{"compound": "Ru3Sb", "space_group": "Pm-3m, #221", "system": "constrained to the Ni3Sb lattice", "method": "PBE", "bulk modulus B [GPa]": 455}
{"compound": "Al2AsSb", "space_group": "Cm", "system": "Cm order with 61% unlike pairs", "method": "PET-OMAD-S (machine-learned potential)", "bulk modulus B [GPa]": 57}
{"compound": "Cs4RuPtF12", "space_group": "P-3m1, #164", "method": "PW91", "net magnetic moment μ [Bohr magnetons per atom]": 0.1}
{"compound": "B4N3Sb", "space_group": "P-6m2, #187", "method": "r2SCAN+D3(BJ)", "volume [A^3/atom]": 13}
{"compound": "Ca2ZrPbO6", "space_group": "Fm-3m", "method": "optB88-vdW", "effective mass of electrons [m_e]": 0.38}
{"compound": "V2HfTa2C5", "space_group": "Immm, #71", "system": "biaxially strained by +1.6% in the (010) plane", "method": "AM05", "remark": "doubtful: the k-mesh, or the interpolation on it, may be too coarse", "electronic density of states near the Fermi level (within about 0.2 eV) [states/eV per atom]": 0.390}
{"compound": "RuCo3NiSi10", "space_group": "Cm, #8", "system": "at p = 4 GPa", "method": "GFN1-xTB (tight binding)", "volume [A^3/atom]": 14}
{"compound": "FeNiB2", "space_group": "Pmn21, #31", "system": "+1.5% [100] uniaxial strain, lateral dimensions fixed", "method": "PBE", "remark": "doubtful", "electronic density of states near the Fermi level (within about 0.2 eV) [states/eV per atom]": 0.327}
{"compound": "Mg15Tb6Fe8Ge", "space_group": "Fm-3m", "method": "PBE", "E_form [eV/atom]": 0.2}
{"compound": "GdNi8P5", "space_group": "Pmmn, #59", "method": "PBE+U", "net magnetic moment μ [Bohr magnetons per atom]": 0.5}
{"compound": "MnCoTe2", "space_group": "Pmma", "method": "SevenNet-l3i5 (machine-learned potential)", "bulk modulus B [GPa]": 130}
{"compound": "PtNi3Al4", "space_group": "P4/mmm, #123", "method": "PBE", "density of states at the Fermi level [states/eV per atom]": 0.416}